Simulation summary

We ran a learned potential, on a structure that the potential relaxed and DFT didn't on NaGe2Ta4S8 (Pm) and found that its volume by a learned potential, on a structure that it relaxed and DFT didn't is 19.53 Å³ per atom, its formation energy by a learned potential, on a structure that it relaxed and DFT didn't is -1.053 eV per atom and its energy above rivals by a learned potential, on a structure that it relaxed and DFT didn't is 69 meV per atom.
When Ba3CaO8 (C2/m) is calculated with a learned potential, on a structure that the potential relaxed and DFT didn't, the volume by a learned potential, on a structure that it relaxed and DFT didn't is 15.14 Å³ per atom, the formation energy by a learned potential, on a structure that it relaxed and DFT didn't is -2.176 eV per atom and the energy above rivals by a learned potential, on a structure that it relaxed and DFT didn't is 47 meV per atom.